crystal, space group, system, method, result, experiment
orthorhombic FeS, "Cmc21, no. 36", -, r2SCAN+rVV10, crystallographic density D_x 4.93 g/cm³; E_compound − E_competing phases 24 meV/atom; cohesive energy E_c 4.51 eV atom⁻¹, "FeS (phase not stated): cohesive energy = 792 kJ/mol (heats of formation); FeS (troilite, P-62c): density = 4.83 g/cm³"
cubic Pd3S4, "Fd-3m, no. 227", -, r²SCAN, crystallographic density D_x 5.87 g/cm³; E_compound − E_competing phases 89 meV/atom; cohesive energy E_c 3.77 eV atom⁻¹; total DOS at the Fermi energy 0.28 per eV per atom, -
BiRh3S6, P21/c, -, r2SCAN+rVV10, crystallographic density D_x 6.46 g/cm³; E_compound − E_competing phases 38 meV/atom; cohesive energy E_c 4.41 eV atom⁻¹, -
orthorhombic ScOsO4, "P21212, no. 18", -, r²SCAN, crystallographic density D_x 7.35 g/cm³; E_compound − E_competing phases 17 meV/atom; cohesive energy E_c 6.16 eV atom⁻¹, -
Hf2Se5, R-3m, -, r2SCAN+rVV10, crystallographic density D_x 7.17 g/cm³; E_compound − E_competing phases 256 meV/atom; cohesive energy E_c 4.92 eV atom⁻¹; total DOS at the Fermi energy 0.55 per eV per atom, -
orthorhombic CuNiF8, "Imm2, no. 44", -, r²SCAN, crystallographic density D_x 4.17 g/cm³; E_compound − E_competing phases 87 meV/atom; cohesive energy E_c 2.93 eV atom⁻¹, -
monoclinic Sc3Ge, "P21/m, no. 11", -, r²SCAN, crystallographic density D_x 4.00 g/cm³; E_compound − E_competing phases 125 meV/atom; cohesive energy E_c 4.48 eV atom⁻¹; total DOS at the Fermi energy 0.40 per eV per atom, -
monoclinic PtSnF7, "C2/c, no. 15", -, r2SCAN+rVV10, crystallographic density D_x 6.87 g/cm³; cohesive energy E_c 3.79 eV atom⁻¹, -
MgSiO3, C2/m, -, r²SCAN, crystallographic density D_x 3.34 g/cm³; E_compound − E_competing phases 42 meV/atom; cohesive energy E_c 6.01 eV atom⁻¹, "MgSiO3 (enstatite, Pbca): density = 3.194 g/cm³ (X-ray density)"
FeAsTe, P21212, -, r²SCAN, crystallographic density D_x 7.98 g/cm³; E_compound − E_competing phases 45 meV/atom; cohesive energy E_c 3.34 eV atom⁻¹, "FeAsTe (arsenopyrite type, P21/c): density = 7.98 g/cm³ (298 K, X-ray density)"
monoclinic Cu2Co3O4, "P2, no. 3", -, r2SCAN+U, crystallographic density D_x 5.66 g/cm³; E_compound − E_competing phases 104 meV/atom, -
monoclinic NiO(OH), "Cm, no. 8", -, r2SCAN+rVV10, crystallographic density D_x 4.74 g/cm³; E_compound − E_competing phases 39 meV/atom; cohesive energy E_c 4.30 eV atom⁻¹, NiO(OH) (β): density = 4.6 g/cm³
orthorhombic Ag5AlS4, "Ama2, no. 40", -, r2SCAN+rVV10, crystallographic density D_x 5.80 g/cm³; E_compound − E_competing phases 12 meV/atom; cohesive energy E_c 3.61 eV atom⁻¹, -
gamma-SeO2, Pmc21, -, r2SCAN+rVV10, crystallographic density D_x 4.42 g/cm³; E_compound − E_competing phases -193 meV/atom; cohesive energy E_c 3.55 eV atom⁻¹, "SeO2 (downeyite, P42/mbc): density = 4.161 g/cm³ (X-ray)"
trigonal NiIn4C2, "P-3, no. 147", -, r²SCAN, crystallographic density D_x 6.63 g/cm³; E_compound − E_competing phases 42 meV/atom; cohesive energy E_c 4.26 eV atom⁻¹; total DOS at the Fermi energy 0.32 per eV per atom, -
triclinic Ag2IrWO6, "P-1, no. 2", -, r²SCAN, crystallographic density D_x 8.01 g/cm³; E_compound − E_competing phases 71 meV/atom; cohesive energy E_c 4.99 eV atom⁻¹; total DOS at the Fermi energy 0.16 per eV per atom, -
SrMn2PtTe6, P1, -, r²SCAN, crystallographic density D_x 6.12 g/cm³; E_compound − E_competing phases 67 meV/atom; cohesive energy E_c 3.47 eV atom⁻¹; total DOS at the Fermi energy 0.15 per eV per atom, -
Ru2WO6, C2/m, -, r²SCAN, crystallographic density D_x 8.54 g/cm³; E_compound − E_competing phases 72 meV/atom; cohesive energy E_c 5.73 eV atom⁻¹; total DOS at the Fermi energy 0.40 per eV per atom, -
tetragonal MnRhIr, "P4/mmm, no. 123", -, r²SCAN, crystallographic density D_x 14.17 g/cm³; E_compound − E_competing phases 21 meV/atom; cohesive energy E_c 5.56 eV atom⁻¹; total DOS at the Fermi energy 0.91 per eV per atom, -
orthorhombic CaSnNbN3, "Pbcn, no. 60", treated as non-magnetic, r²SCAN, crystallographic density D_x 5.18 g/cm³; cohesive energy E_c 5.25 eV atom⁻¹, -
triclinic GaNbO3, "P-1, no. 2", -, r²SCAN, crystallographic density D_x 6.47 g/cm³; E_compound − E_competing phases 189 meV/atom; cohesive energy E_c 5.75 eV atom⁻¹; total DOS at the Fermi energy 0.05 per eV per atom, -
Cu3Ga2Sb3, P3, -, r2SCAN+rVV10, crystallographic density D_x 6.61 g/cm³; E_compound − E_competing phases 29 meV/atom; cohesive energy E_c 3.44 eV atom⁻¹; total DOS at the Fermi energy 0.21 per eV per atom, -
tetragonal KMn3CuAs3, "P4/nmm, no. 129", -, r²SCAN, crystallographic density D_x 4.96 g/cm³; E_compound − E_competing phases 26 meV/atom; cohesive energy E_c 3.35 eV atom⁻¹; total DOS at the Fermi energy 0.33 per eV per atom, -
orthorhombic NbOF, "Pmmm, no. 47", -, r²SCAN, crystallographic density D_x 3.91 g/cm³; E_compound − E_competing phases 128 meV/atom; cohesive energy E_c 6.10 eV atom⁻¹; total DOS at the Fermi energy 0.29 per eV per atom, -
rhombohedral Sr5VSb4, "R3, no. 146", -, r²SCAN, crystallographic density D_x 4.81 g/cm³; E_compound − E_competing phases 52 meV/atom; cohesive energy E_c 3.46 eV atom⁻¹, -
hexagonal CoFe3In3HfO12, "P63mc, no. 186", -, r2SCAN+U, crystallographic density D_x 6.65 g/cm³; E_compound − E_competing phases 44 meV/atom, -
monoclinic CuPdTe3, "C2/m, no. 12", -, r2SCAN+rVV10, crystallographic density D_x 7.60 g/cm³; E_compound − E_competing phases 112 meV/atom; cohesive energy E_c 3.34 eV atom⁻¹; total DOS at the Fermi energy 0.43 per eV per atom, -
Mn7As3, P4, -, r2SCAN+rVV10, crystallographic density D_x 6.67 g/cm³; E_compound − E_competing phases 44 meV/atom; cohesive energy E_c 3.64 eV atom⁻¹; total DOS at the Fermi energy 0.45 per eV per atom, -
orthorhombic FeIrGa, "Pnma, no. 62", -, r2SCAN+rVV10, crystallographic density D_x 13.05 g/cm³; E_compound − E_competing phases 72 meV/atom; cohesive energy E_c 5.47 eV atom⁻¹; total DOS at the Fermi energy 0.40 per eV per atom, -
monoclinic Cu5O4F, "C2/c, no. 15", -, r²SCAN, crystallographic density D_x 6.03 g/cm³; E_compound − E_competing phases 69 meV/atom; cohesive energy E_c 4.00 eV atom⁻¹, -
monoclinic HfGe2N4, "C2/m, no. 12", -, r²SCAN, crystallographic density D_x 7.36 g/cm³; E_compound − E_competing phases 49 meV/atom; cohesive energy E_c 5.44 eV atom⁻¹, -
monoclinic La2PNSe4, "P21, no. 4", -, r2SCAN+rVV10, crystallographic density D_x 5.65 g/cm³; E_compound − E_competing phases 100 meV/atom; cohesive energy E_c 4.98 eV atom⁻¹, -